First-principles data

GAM run on Br4 I2 K2 Te1(001) slab (space group C2/m), t_film = 19.3 Å finished: ionization energy = 5.82 eV